Simulation summary

[vdW-DF2] In9Al2GaSe12 (indium aluminum gallium selenide) (space group P31m) (remark: doubtful: it includes the strain energy of another functional's geometry): mixing energy relative to In3GaSe4 and In3AlSe4 in the P3m1 structure = -3.339 meV/atom